[PBEsol+D3(BJ)] ordered GaSe₀.₆₂₅Te₀.₂₅S₀.₁₂₅, two-dimensional structure (remark: doubtful: it includes the strain energy of another functional's geometry): mixing energy relative to isostructural Ga₈Se₅S₃ and Ga₈Se₅Te₃ sheets = 3.782 meV/atom